DFT results

formula; symmetry; system; theory; remark; equilibrium activation energy of diffusion by Ru vacancies, from its most stable site (Ru-rich) [eV]; equilibrium activation energy of diffusion by Ru vacancies, from its most stable site (Ti-rich) [eV]
RuTi; Pm-3m; beryllium impurity atoms dissolved, Δμi ≤ 0 and vacancy E_f ≥ 0 as the only bounds on the rich limits, no limits from other compounds; DFT-r2SCAN; "this method missed its lab check; this route is in doubt"; 9.25; 5.34